Relaxed structures from a DFT study of Rh on Zr's site in HfZrO4 (P21)

They can include metastable forms and reference structures, such as a clean host or a free molecule. Learned potentials proposed many of the starting structures, and made any amorphous part.

A periodic cell (Hf16O64RhZr15, net moment 1 μB), relaxed in HSE06 with forces of up to 0.19 eV/Å left:
96
Lattice="-0.0046 0 10.5321 10.0993 0 5.2652 -0.0023 10.1551 5.266" pbc="T T T"
O 2.183 0.691 1.924
Rh 1.259 2.373 2.258
O 2.73 3.198 3.279
O 5.252 1.258 3.843
O 0.232 1.371 3.78
O 0.176 6.396 3.849
O 0.007 3.95 4.234
O 2.843 5.8 4.548
O 2.893 0.698 4.555
O 7.934 0.741 4.567
Hf 3.817 2.511 5.082
Hf 1.19 0.022 5.414
Hf 1.155 5.088 5.449
O 2.183 3.284 5.979
O 7.255 3.298 5.976
O 2.201 8.366 5.972
O 4.86 1.273 6.459
O 9.98 1.291 6.466
O 4.857 6.344 6.461
O 4.862 3.809 6.683
O 2.186 0.733 7.178
O 7.248 0.745 7.172
O 2.169 5.821 7.207
O 7.209 5.782 7.189
Zr 1.188 2.548 7.748
Zr 6.225 2.556 7.727
Zr 1.178 7.634 7.733
Zr 6.256 7.589 7.736
Zr 8.941 0.045 8.068
Zr 3.854 5.083 8.063
Zr 8.935 5.057 8.105
Zr 3.916 10.13 8.076
O 2.866 3.269 8.63
O 7.888 3.258 8.615
O 2.881 8.325 8.604
O 7.921 8.372 8.604
O 0.176 1.283 9.103
O 5.243 1.264 9.111
O 5.204 6.348 9.11
O 0.179 6.368 9.127
O 5.233 3.811 9.325
O 0.19 8.927 9.312
O 5.236 8.881 9.333
O 0.152 3.822 9.385
O 2.865 0.736 9.814
O 7.945 0.72 9.818
O 2.852 5.792 9.846
O 7.866 5.875 9.808
Hf 3.901 2.526 10.354
Hf 8.926 2.561 10.369
Hf 3.862 7.606 10.368
Hf 8.915 7.632 10.356
Hf 1.172 5.064 10.738
Hf 6.224 5.086 10.697
Hf 6.234 10.153 10.704
O 2.195 3.232 11.238
O 2.186 8.368 11.23
O 7.236 8.359 11.245
O 7.24 3.298 11.251
O 4.868 1.256 11.734
O 9.928 1.277 11.716
O 4.853 6.34 11.739
O 9.894 6.366 11.747
O 4.857 3.8 11.943
O 9.922 8.915 11.929
O 9.932 3.811 12.043
O 4.877 8.885 11.954
O 7.235 0.745 12.441
O 2.172 5.833 12.448
O 7.217 5.799 12.456
Zr 6.226 2.549 12.995
Zr 1.173 7.631 12.99
Zr 6.242 7.611 13.006
Zr 8.917 0.013 13.31
Zr 3.821 5.06 13.311
Zr 8.909 5.095 13.349
Zr 3.869 10.153 13.318
O 7.888 3.277 13.902
O 2.863 8.348 13.874
O 7.932 8.35 13.871
O 5.205 6.331 14.368
O 5.142 3.79 14.586
O 0.183 8.908 14.571
O 5.234 8.877 14.595
O 7.883 5.837 15.088
Hf 8.907 2.541 15.633
Hf 3.869 7.598 15.616
Hf 8.925 7.624 15.622
Hf 1.186 10.13 15.919
Hf 6.206 5.07 15.964
Hf 6.245 10.14 15.961
O 7.249 8.354 16.509
O 9.888 6.324 17.007
O 4.89 8.875 17.218
O 9.917 8.891 17.197
O 10.012 3.766 17.318

A periodic cell (Hf16O64RhZr15, charge -2, net moment 1 μB), relaxed in HSE06 with forces of up to 0.17 eV/Å left:
96
Lattice="-0.0046 0 10.5321 10.0993 0 5.2652 -0.0023 10.1551 5.266" pbc="T T T"
O 2.123 0.169 1.978
Rh 1.367 2.296 2.319
O 2.909 3.215 3.338
O 0.189 6.416 3.845
O 0.236 1.335 3.889
O 5.27 1.28 3.879
O 0.018 3.97 4.191
O 2.915 0.68 4.586
O 7.93 0.727 4.576
O 2.871 5.771 4.56
Hf 3.847 2.54 5.069
Hf 1.169 0.062 5.42
Hf 1.155 5.108 5.439
Hf 6.235 0.014 5.45
O 7.172 3.231 5.943
O 2.11 8.178 5.863
O 2.165 3.267 5.966
O 4.851 1.27 6.495
O 9.949 1.304 6.488
O 4.862 6.342 6.462
O 4.848 3.82 6.683
O 2.164 0.72 7.208
O 7.237 0.725 7.196
O 2.15 5.776 7.224
O 7.213 5.786 7.187
Zr 1.179 2.575 7.743
Zr 6.218 2.55 7.726
Zr 6.247 7.597 7.731
Zr 1.204 7.677 7.699
Zr 3.868 0.013 8.071
Zr 8.98 0.085 8.071
Zr 3.845 5.088 8.079
Zr 8.956 5.064 8.06
Zr 3.892 10.101 8.1
O 2.899 3.234 8.605
O 7.899 3.253 8.595
O 2.946 8.194 8.595
O 7.923 8.369 8.59
O 0.173 1.315 9.131
O 5.235 1.27 9.137
O 5.225 6.345 9.109
O 0.182 6.396 9.118
O 0.22 3.841 9.291
O 5.236 3.813 9.334
O 0.206 8.932 9.298
O 5.242 8.88 9.341
O 7.93 0.728 9.826
O 7.873 5.875 9.811
O 2.857 0.74 9.865
O 2.871 5.763 9.86
Hf 8.914 7.639 10.348
Hf 3.864 2.557 10.389
Hf 8.942 2.574 10.355
Hf 3.863 7.588 10.383
Hf 6.226 0.005 10.703
Hf 1.14 5.08 10.748
Hf 6.237 5.084 10.697
O 2.204 3.315 11.241
O 7.247 3.289 11.248
O 7.213 8.342 11.226
O 2.18 8.373 11.212
O 4.873 6.338 11.731
O 9.89 6.372 11.743
O 4.826 1.259 11.767
O 9.903 1.315 11.762
O 4.889 3.803 11.947
O 9.865 8.905 11.908
O 9.922 3.836 11.992
O 4.87 8.891 11.966
O 7.21 0.736 12.454
O 2.163 5.848 12.463
O 7.229 5.803 12.46
Zr 6.232 2.555 13.017
Zr 6.242 7.619 13.006
Zr 1.164 7.674 12.978
Zr 8.915 0.05 13.339
Zr 3.8 5.016 13.326
Zr 8.938 5.117 13.334
O 7.922 3.286 13.891
O 2.884 8.351 13.855
O 7.933 8.361 13.861
O 5.206 6.341 14.363
O 5.231 3.814 14.59
O 0.175 8.931 14.558
O 5.239 8.889 14.594
O 7.9 5.847 15.09
Hf 8.945 2.593 15.649
Hf 3.87 7.584 15.602
Hf 8.931 7.657 15.605
Hf 6.225 5.07 15.964
Hf 1.163 10.143 15.97
O 7.237 8.359 16.499
O 9.716 3.959 17.043
O 9.922 6.439 17.015
O 4.87 8.865 17.203
O 9.91 8.953 17.185

A periodic cell (Hf16O64RhZr15, charge -4, net moment 1 μB), relaxed in HSE06 with forces of up to 0.16 eV/Å left:
96
Lattice="-0.0046 0 10.5321 10.0993 0 5.2652 -0.0023 10.1551 5.266" pbc="T T T"
O 1.901 0.029 2.103
O 2.918 3.36 3.449
O 0.177 6.412 3.823
O 5.235 1.286 3.86
O 0.132 1.25 3.985
O 0.018 3.962 4.204
O 7.868 0.753 4.53
O 2.87 5.794 4.549
O 2.897 0.693 4.599
Hf 3.868 2.552 5.058
Hf 6.22 0.013 5.438
Hf 1.139 0.074 5.407
Hf 1.183 5.086 5.428
O 2.102 8.162 5.852
O 7.208 3.238 5.977
O 2.19 3.264 6.007
O 9.788 1.181 6.434
O 4.862 6.333 6.449
O 4.847 1.265 6.485
O 4.854 3.805 6.705
O 2.142 0.714 7.216
O 7.196 0.697 7.2
O 2.166 5.761 7.218
O 7.218 5.781 7.201
Zr 6.215 7.604 7.726
Zr 1.207 7.678 7.691
Zr 6.208 2.526 7.754
Zr 1.179 2.572 7.765
Zr 3.813 10.154 8.045
Zr 3.853 0.004 8.055
Zr 8.995 0.077 8.058
Zr 8.965 5.036 8.056
Zr 3.843 5.057 8.113
O 7.897 3.244 8.597
O 2.95 8.22 8.573
O 7.909 8.348 8.58
O 2.882 3.198 8.671
O 5.198 1.253 9.118
O 5.215 6.341 9.088
O 0.158 6.396 9.095
O 0.183 1.31 9.157
O 0.266 3.842 9.33
O 0.191 8.893 9.293
O 5.236 8.898 9.309
O 5.231 3.802 9.366
O 7.862 0.747 9.795
O 7.872 5.844 9.819
O 2.829 5.872 9.796
O 2.875 0.609 9.868
Hf 8.964 2.547 10.344
Hf 8.895 7.601 10.341
Hf 3.855 7.616 10.355
Hf 3.788 2.448 10.483
Hf 6.239 5.037 10.704
Hf 1.147 5.151 10.758
O 7.195 8.336 11.202
O 2.164 8.399 11.191
O 7.298 3.284 11.271
O 2.505 3.769 11.347
O 4.958 1.228 11.731
O 4.882 6.325 11.679
O 9.908 6.335 11.72
O 9.89 1.324 11.811
O 9.827 8.828 11.896
O 4.849 8.88 11.943
O 5 3.786 12.031
O 9.952 3.83 12.01
O 7.241 0.691 12.437
Rh 2.089 2.067 12.484
O 7.253 5.814 12.461
O 2.165 5.997 12.463
Zr 6.287 2.526 13.043
Zr 6.224 7.605 12.984
Zr 1.147 7.714 12.971
Zr 3.758 5 13.262
Zr 8.944 5.098 13.326
Zr 8.91 0.056 13.352
O 2.874 8.35 13.843
O 7.978 3.273 13.902
O 7.903 8.348 13.861
O 5.198 6.333 14.333
O 5.3 3.797 14.624
O 0.143 8.926 14.556
O 5.239 8.871 14.56
O 7.902 5.824 15.095
Hf 3.862 7.579 15.579
Hf 8.907 7.65 15.591
Hf 8.983 2.589 15.698
Hf 6.229 10.134 15.934
Hf 6.228 5.061 15.976
Hf 1.115 10.122 15.99
O 7.206 8.321 16.487
O 9.893 6.453 17.015
O 9.798 3.943 17.067
O 4.824 8.863 17.179
O 9.872 8.965 17.162

A periodic cell (Hf16O64RhZr15, charge +3, net moment 2 μB), relaxed in DD-RSH-CAM with forces of up to 0.11 eV/Å left:
96
Lattice="-0.0046 0 10.5321 10.0993 0 5.2652 -0.0023 10.1551 5.266" pbc="T T T"
O 2.125 0.911 1.928
Rh 1.062 2.434 2.379
O 2.6 3.197 3.337
O 0.195 1.313 3.768
O 5.223 1.255 3.843
O 0.151 6.33 3.822
O 0.231 3.764 3.958
O 7.912 0.742 4.538
O 2.883 0.714 4.55
Hf 3.903 2.455 5.189
Hf 1.194 5.082 5.418
O 2.232 3.312 5.935
O 7.273 3.316 6.001
O 2.26 8.483 6.027
O 4.902 1.252 6.491
O 9.93 1.32 6.505
O 4.886 6.341 6.457
O 4.896 3.783 6.732
O 2.21 5.854 7.129
O 7.255 0.75 7.177
O 2.227 0.781 7.165
O 7.234 5.83 7.157
Zr 1.17 2.528 7.715
Zr 1.202 7.633 7.702
Zr 6.251 2.536 7.764
Zr 6.182 7.555 7.818
Zr 3.846 5.057 8.065
Zr 8.89 5.072 8.062
Zr 3.88 10.125 8.094
O 7.905 3.312 8.639
O 2.863 8.368 8.632
O 7.886 8.364 8.55
O 2.791 3.315 8.669
O 0.16 1.273 9.081
O 5.206 1.273 9.135
O 5.194 6.329 9.121
O 0.185 6.353 9.073
O 0.126 3.814 9.344
O 0.213 8.906 9.311
O 5.191 3.796 9.362
O 5.199 8.882 9.367
O 2.829 0.762 9.823
O 7.904 0.775 9.799
O 2.839 5.825 9.81
O 7.879 5.833 9.781
Hf 8.922 2.528 10.342
Hf 8.923 7.599 10.35
Hf 3.833 2.528 10.378
Hf 3.851 7.601 10.391
Hf 1.155 0 10.667
Hf 6.18 0.096 10.683
Hf 1.221 5.025 10.703
Hf 6.234 5.043 10.704
Hf 1.217 10.137 10.699
Hf 6.25 10.125 10.718
O 7.236 3.269 11.253
O 2.203 8.385 11.279
O 7.276 8.373 11.255
O 2.159 3.256 11.367
O 9.943 1.248 11.69
O 4.832 1.276 11.749
O 4.883 6.34 11.743
O 9.937 6.364 11.703
O 9.932 3.804 11.914
O 9.939 8.912 11.943
O 4.838 3.797 11.999
O 4.902 8.875 12
O 7.236 0.728 12.419
O 7.248 5.819 12.424
O 2.224 5.852 12.417
Zr 6.213 2.53 13.004
Zr 1.197 7.588 13.007
Zr 6.27 7.61 13.009
Zr 8.906 5.071 13.312
Zr 3.906 5.173 13.3
Zr 3.86 10.132 13.346
Zr 8.899 10.142 13.328
O 7.852 3.308 13.896
O 2.853 8.364 13.91
O 7.916 8.362 13.943
O 5.231 6.362 14.369
O 5.07 3.799 14.616
O 0.162 8.884 14.594
O 5.246 8.885 14.662
O 2.831 5.845 15.034
O 7.885 5.853 15.056
Hf 8.873 2.52 15.587
Hf 9.062 7.543 15.56
Hf 3.875 7.617 15.653
Hf 6.226 5.053 15.964
O 7.322 8.397 16.516
O 9.937 6.251 16.97
O 9.901 8.831 17.199
O 9.988 3.709 17.253
O 4.95 8.885 17.255
Zr 8.915 10.145 18.568

A periodic cell (Hf16O64RhZr15, charge +2, net moment 3 μB), relaxed in DD-RSH-CAM with forces of up to 0.18 eV/Å left:
96
Lattice="-0.0046 0 10.5321 10.0993 0 5.2652 -0.0023 10.1551 5.266" pbc="T T T"
O 2.162 0.785 1.948
Rh 1.175 2.318 2.165
O 2.483 3.173 3.224
O 0.145 1.438 3.631
O 5.255 1.263 3.861
O 0.166 6.387 3.85
O 2.881 0.733 4.517
O 7.914 0.733 4.513
O 2.831 5.83 4.507
Hf 3.898 2.451 5.203
Hf 1.163 5.101 5.465
O 2.219 3.306 5.9
O 7.273 3.307 5.994
O 2.231 8.408 6.005
O 10.017 1.281 6.345
O 4.882 6.317 6.444
O 4.906 1.243 6.482
O 4.893 3.777 6.724
O 2.257 0.771 7.149
O 7.291 0.785 7.141
O 7.236 5.797 7.167
O 2.205 5.863 7.186
Zr 1.195 2.512 7.726
Zr 1.18 7.63 7.744
Zr 6.281 7.553 7.738
Zr 6.252 2.545 7.763
Zr 8.911 0.012 8.055
Zr 3.856 5.076 8.064
Zr 8.931 5.056 8.138
Zr 3.983 10.087 8.121
O 2.835 3.298 8.624
O 7.862 3.314 8.647
O 2.855 8.383 8.64
O 7.898 8.385 8.628
O 0.136 1.257 8.995
O 5.221 1.264 9.114
O 5.192 6.348 9.104
O 0.177 6.368 9.12
O 0.187 8.948 9.33
O 0.092 3.817 9.432
O 5.212 3.811 9.352
O 5.223 8.883 9.363
O 10.063 3.975 9.564
O 7.912 0.75 9.784
O 2.839 0.751 9.822
O 2.838 5.815 9.828
O 7.84 5.905 9.79
Hf 3.896 2.514 10.336
Hf 8.899 2.55 10.378
Hf 3.864 7.587 10.371
Hf 8.915 7.615 10.363
Hf 1.181 5.055 10.714
Hf 6.233 5.08 10.695
Hf 1.244 10.119 10.699
Hf 6.267 10.126 10.718
O 2.156 3.193 11.204
O 7.225 3.321 11.27
O 2.231 8.378 11.275
O 7.277 8.387 11.281
O 9.98 1.251 11.623
O 4.874 6.343 11.747
O 4.838 1.239 11.752
O 9.906 6.369 11.751
O 9.958 8.92 11.939
O 4.791 3.786 11.986
O 4.912 8.873 11.991
O 9.958 3.796 12.087
O 7.249 0.802 12.412
O 2.21 5.828 12.423
O 7.235 5.825 12.441
Zr 6.194 2.546 12.985
Zr 1.187 7.585 13.003
Zr 6.278 7.615 13.023
Zr 3.898 5.184 13.306
Zr 3.885 10.117 13.341
Zr 8.909 5.092 13.357
O 7.812 3.323 13.918
O 2.836 8.371 13.915
O 7.929 8.381 13.902
O 5.224 6.355 14.367
O 5.022 3.798 14.605
O 0.16 8.88 14.562
O 5.22 8.877 14.633
O 7.868 5.869 15.074
Hf 8.841 2.498 15.562
Hf 8.937 7.61 15.637
Hf 3.875 7.593 15.651
Hf 1.173 10.065 15.837
Hf 6.229 5.051 15.969
Hf 6.251 10.131 15.97
O 7.299 8.402 16.545
O 9.913 6.281 17
O 9.957 8.85 17.218
O 4.923 8.85 17.256
O 10.078 3.726 17.419
Zr 8.892 10.125 18.519

A periodic cell (Hf16O64RhZr15, charge +1, net moment 2 μB), relaxed in DD-RSH-CAM with forces of up to 0.34 eV/Å left:
96
Lattice="-0.0046 0 10.5321 10.0993 0 5.2652 -0.0023 10.1551 5.266" pbc="T T T"
O 2.187 0.689 1.917
Rh 1.188 2.33 2.196
O 2.521 3.156 3.229
O 0.184 1.394 3.707
O 5.233 1.265 3.836
O 0.167 6.395 3.836
O 2.89 0.724 4.545
O 7.914 0.753 4.53
O 2.84 5.813 4.513
Hf 3.887 2.453 5.185
Hf 1.165 5.098 5.456
O 2.213 3.298 5.91
O 7.258 3.305 5.993
O 2.218 8.369 5.989
O 9.989 1.281 6.399
O 4.879 6.325 6.447
O 4.908 1.248 6.465
O 4.89 3.782 6.729
O 2.239 0.774 7.148
O 7.287 0.772 7.15
O 2.197 5.844 7.193
O 7.234 5.802 7.173
Zr 1.191 2.524 7.738
Zr 1.176 7.624 7.74
Zr 6.268 7.573 7.745
Zr 6.248 2.537 7.76
Zr 8.933 0.025 8.063
Zr 3.854 5.073 8.072
Zr 8.939 5.051 8.116
Zr 3.909 10.111 8.08
O 2.841 3.291 8.625
O 7.869 3.299 8.64
O 2.859 8.347 8.627
O 7.903 8.397 8.626
O 0.152 1.277 9.046
O 5.222 1.258 9.099
O 5.192 6.344 9.1
O 0.167 6.365 9.115
O 0.181 8.931 9.331
O 0.109 3.821 9.411
O 5.212 3.806 9.361
O 5.219 8.881 9.355
O 10.073 3.972 9.543
O 2.852 0.734 9.791
O 7.921 0.75 9.793
O 2.84 5.804 9.836
O 7.844 5.903 9.791
Hf 3.888 2.501 10.345
Hf 8.911 2.555 10.378
Hf 3.86 7.597 10.365
Hf 8.925 7.624 10.356
Hf 1.172 5.051 10.729
Hf 6.236 5.081 10.693
Hf 6.26 10.124 10.7
Hf 1.217 10.153 10.68
O 2.15 3.177 11.21
O 7.236 3.324 11.271
O 2.219 8.388 11.258
O 7.269 8.38 11.267
O 4.876 1.249 11.723
O 9.964 1.268 11.665
O 4.873 6.342 11.742
O 9.908 6.365 11.738
O 9.94 8.91 11.945
O 4.799 3.787 11.991
O 4.91 8.875 11.98
O 9.961 3.805 12.073
O 7.259 0.791 12.423
O 2.205 5.831 12.43
O 7.233 5.827 12.445
Zr 6.206 2.539 12.991
Zr 1.184 7.612 12.997
Zr 6.275 7.623 13.015
Zr 3.892 5.173 13.304
Zr 3.874 10.123 13.326
Zr 8.906 5.089 13.352
O 7.827 3.323 13.921
O 2.859 8.35 13.893
O 7.924 8.382 13.899
O 5.224 6.355 14.364
O 5.034 3.801 14.61
O 0.173 8.9 14.577
O 5.225 8.879 14.625
O 7.867 5.863 15.079
Hf 8.87 2.523 15.601
Hf 3.877 7.594 15.641
Hf 8.931 7.614 15.635
Hf 1.199 10.101 15.906
Hf 6.221 5.052 15.975
Hf 6.254 10.133 15.969
O 7.281 8.387 16.539
O 9.918 6.315 16.997
O 4.909 8.861 17.247
O 9.947 8.878 17.217
O 10.022 3.755 17.348
Zr 8.912 10.15 18.552

A periodic cell (Hf16O64RhZr15, net moment 1 μB), relaxed in DD-RSH-CAM with forces of up to 0.14 eV/Å left:
96
Lattice="-0.0046 0 10.5321 10.0993 0 5.2652 -0.0023 10.1551 5.266" pbc="T T T"
O 2.213 0.728 1.906
Rh 1.26 2.366 2.249
O 2.706 3.215 3.292
O 5.236 1.248 3.818
O 0.221 1.375 3.751
O 0.156 6.39 3.825
O 2.881 0.705 4.542
O 7.911 0.758 4.545
O 2.823 5.818 4.531
Hf 3.809 2.492 5.08
Hf 1.198 0.006 5.412
Hf 1.161 5.075 5.453
O 2.203 3.304 5.996
O 7.274 3.318 5.993
O 2.222 8.385 5.987
O 4.88 1.266 6.437
O 10.004 1.293 6.444
O 4.876 6.337 6.44
O 4.882 3.803 6.708
O 2.211 0.756 7.161
O 7.276 0.772 7.151
O 2.193 5.847 7.191
O 7.232 5.807 7.172
Zr 6.23 2.542 7.729
Zr 1.18 7.622 7.735
Zr 6.258 7.575 7.739
Zr 1.194 2.529 7.753
Zr 8.945 0.039 8.063
Zr 8.93 5.046 8.103
Zr 3.85 5.069 8.062
Zr 3.911 10.115 8.073
O 2.844 3.291 8.648
O 7.863 3.286 8.631
O 2.858 8.347 8.619
O 7.898 8.394 8.621
O 0.157 1.272 9.079
O 5.225 1.256 9.087
O 5.187 6.34 9.086
O 0.159 6.362 9.102
O 5.213 3.8 9.348
O 0.171 8.924 9.331
O 0.13 3.817 9.412
O 5.215 8.875 9.355
O 10.075 3.96 9.529
O 7.926 0.739 9.796
O 2.848 0.753 9.794
O 2.831 5.81 9.829
O 7.844 5.894 9.79
Hf 3.894 2.508 10.36
Hf 8.917 2.544 10.37
Hf 3.856 7.589 10.37
Hf 8.91 7.617 10.358
Hf 1.176 5.05 10.739
Hf 6.227 5.071 10.698
Hf 6.238 10.139 10.703
O 2.206 8.384 11.25
O 2.208 3.242 11.263
O 7.26 3.316 11.269
O 7.255 8.377 11.261
O 4.891 1.245 11.711
O 9.948 1.27 11.693
O 4.872 6.332 11.717
O 9.913 6.36 11.726
O 9.941 8.909 11.95
O 4.872 3.788 11.965
O 4.895 8.875 11.979
O 9.953 3.804 12.071
O 7.26 0.767 12.422
O 2.193 5.849 12.433
O 7.241 5.823 12.439
Zr 6.229 2.532 12.995
Zr 1.175 7.617 12.994
Zr 6.245 7.597 13.012
Zr 3.814 5.037 13.311
Zr 8.905 5.081 13.348
Zr 3.867 10.138 13.314
O 7.864 3.301 13.918
O 2.838 8.371 13.892
O 7.909 8.379 13.885
O 5.185 6.32 14.344
O 5.124 3.783 14.609
O 0.164 8.901 14.593
O 5.216 8.869 14.616
O 7.862 5.859 15.07
Hf 8.899 2.523 15.634
Hf 3.865 7.582 15.618
Hf 8.921 7.612 15.619
Hf 1.193 10.12 15.922
Hf 6.21 5.058 15.962
Hf 6.251 10.124 15.958
O 7.271 8.374 16.526
O 9.908 6.319 16.984
O 4.909 8.866 17.243
O 9.934 8.882 17.219
O 10.033 3.765 17.348
Zr 8.911 10.153 18.572

A periodic cell (Hf16O64RhZr15, charge -2, net moment 1 μB), relaxed in DD-RSH-CAM with forces of up to 0.11 eV/Å left:
96
Lattice="-0.0046 0 10.5321 10.0993 0 5.2652 -0.0023 10.1551 5.266" pbc="T T T"
O 2.172 0.222 1.943
Rh 1.348 2.321 2.334
O 2.889 3.243 3.367
O 0.169 6.407 3.819
O 0.212 1.322 3.882
O 5.255 1.272 3.856
O 2.85 5.789 4.544
O 2.902 0.694 4.574
O 7.911 0.748 4.561
Hf 3.84 2.524 5.072
Hf 1.175 0.05 5.418
Hf 6.241 0.001 5.45
Hf 1.158 5.088 5.439
O 2.126 8.189 5.879
O 7.188 3.249 5.958
O 2.18 3.284 5.985
O 4.878 6.336 6.439
O 4.873 1.261 6.475
O 9.969 1.294 6.471
O 4.863 3.812 6.706
O 2.184 0.745 7.191
O 7.262 0.749 7.181
O 2.167 5.795 7.209
O 7.235 5.809 7.171
Zr 6.22 2.537 7.725
Zr 6.252 7.582 7.734
Zr 1.206 7.658 7.702
Zr 1.183 2.559 7.751
Zr 3.865 0.001 8.063
Zr 8.983 0.072 8.067
Zr 3.842 5.075 8.073
Zr 8.947 5.053 8.06
Zr 3.891 10.09 8.095
O 2.88 3.258 8.62
O 7.872 3.278 8.61
O 2.923 8.221 8.608
O 7.901 8.39 8.605
O 0.158 1.302 9.113
O 5.22 1.262 9.113
O 5.205 6.337 9.082
O 0.161 6.383 9.091
O 0.204 3.827 9.311
O 0.192 8.923 9.315
O 5.217 3.807 9.356
O 5.226 8.873 9.364
O 10.088 3.973 9.479
O 7.908 0.748 9.809
O 2.841 0.759 9.842
O 2.853 5.78 9.842
O 7.849 5.897 9.796
Hf 3.862 2.541 10.387
Hf 8.933 2.559 10.359
Hf 3.857 7.576 10.38
Hf 8.911 7.625 10.35
Hf 1.147 5.062 10.745
Hf 6.24 5.074 10.697
O 2.199 8.389 11.229
O 7.235 8.363 11.242
O 2.222 3.322 11.259
O 7.263 3.308 11.265
O 4.852 1.255 11.744
O 9.92 1.308 11.747
O 4.895 6.336 11.704
O 9.906 6.358 11.723
O 9.888 8.893 11.931
O 4.901 3.796 11.97
O 9.941 3.825 12.017
O 4.888 8.884 11.989
O 7.232 0.758 12.441
O 7.25 5.826 12.446
O 2.183 5.864 12.447
Zr 6.237 2.544 13.021
Zr 6.245 7.607 13.006
Zr 1.167 7.659 12.981
Zr 8.913 0.035 13.339
Zr 3.794 5.002 13.327
Zr 8.931 5.099 13.331
O 7.904 3.307 13.908
O 2.862 8.374 13.869
O 7.913 8.384 13.874
O 5.19 6.334 14.34
O 5.214 3.807 14.61
O 0.157 8.921 14.58
O 5.221 8.883 14.614
O 7.882 5.863 15.077
Hf 3.865 7.57 15.601
Hf 8.927 7.643 15.602
Hf 8.942 2.579 15.656
Hf 6.228 5.055 15.963
Hf 1.178 10.126 15.974
Hf 6.227 10.146 15.967
O 7.258 8.378 16.513
O 9.946 6.436 16.988
O 9.721 3.956 17.058
O 4.892 8.856 17.228
O 9.926 8.946 17.207

A periodic cell (Hf16O64RhZr15, charge -4, net moment 1 μB), relaxed in DD-RSH-CAM with forces of up to 0.10 eV/Å left:
96
Lattice="-0.0046 0 10.5321 10.0993 0 5.2652 -0.0023 10.1551 5.266" pbc="T T T"
O 1.937 0.046 2.063
O 2.897 3.411 3.49
O 5.221 1.281 3.846
O 0.154 6.4 3.792
O 0.107 1.224 3.979
O 7.846 0.772 4.511
O 2.844 5.824 4.528
O 2.881 0.708 4.586
Hf 3.862 2.543 5.061
Hf 6.222 0.002 5.437
Hf 1.138 0.061 5.405
Hf 1.192 5.062 5.428
O 2.112 8.169 5.859
O 7.219 3.249 5.995
O 2.205 3.276 6.027
O 9.78 1.147 6.409
O 4.883 6.328 6.421
O 4.863 1.26 6.47
O 4.87 3.799 6.733
O 2.162 0.739 7.205
O 7.209 0.717 7.187
O 2.185 5.78 7.202
O 7.243 5.803 7.191
Zr 6.219 7.593 7.726
Zr 1.214 7.663 7.692
Zr 6.212 2.509 7.758
Zr 1.183 2.557 7.773
Zr 3.819 10.146 8.043
Zr 8.99 0.065 8.051
Zr 3.837 5.046 8.11
Zr 8.963 5.017 8.053
O 7.874 3.266 8.613
O 2.932 8.245 8.586
O 7.888 8.37 8.593
O 2.864 3.224 8.684
O 5.181 1.246 9.096
O 0.164 1.296 9.138
O 5.195 6.336 9.058
O 0.141 6.379 9.066
O 0.256 3.824 9.348
O 0.18 8.879 9.305
O 5.216 8.896 9.331
O 5.212 3.798 9.393
O 10.088 3.957 9.493
O 7.833 0.767 9.777
O 2.807 5.887 9.779
O 7.85 5.862 9.802
O 2.845 0.651 9.858
Hf 8.953 2.524 10.347
Hf 8.895 7.586 10.344
Hf 3.846 7.607 10.353
Hf 3.803 2.448 10.48
Hf 6.245 5.027 10.707
Hf 1.156 5.128 10.753
O 2.18 8.419 11.21
O 7.216 8.357 11.217
O 7.318 3.302 11.29
O 2.539 3.78 11.352
O 4.909 6.334 11.649
O 4.979 1.227 11.709
O 9.927 6.318 11.692
O 9.905 1.316 11.8
O 9.841 8.804 11.92
O 9.972 3.817 12.037
O 4.861 8.874 11.966
O 5.021 3.792 12.06
O 7.263 0.719 12.425
O 7.277 5.84 12.449
O 2.186 6.015 12.443
Rh 2.12 2.078 12.517
Zr 6.227 7.6 12.986
Zr 1.146 7.698 12.976
Zr 6.289 2.517 13.053
Zr 8.904 0.04 13.35
Zr 3.756 4.998 13.256
Zr 8.942 5.082 13.318
Zr 3.844 10.154 13.319
O 7.961 3.294 13.916
O 2.848 8.382 13.858
O 7.887 8.371 13.872
O 5.181 6.33 14.304
O 5.29 3.791 14.643
O 0.124 8.915 14.577
O 5.219 8.868 14.581
O 7.886 5.837 15.081
Hf 3.857 7.565 15.578
Hf 8.906 7.631 15.586
Hf 8.975 2.572 15.702
Hf 6.231 10.12 15.935
Hf 6.237 5.045 15.976
Hf 1.113 10.105 15.991
O 7.229 8.338 16.5
O 9.925 6.449 16.984
O 9.799 3.932 17.074
O 4.843 8.854 17.201
O 9.889 8.957 17.184
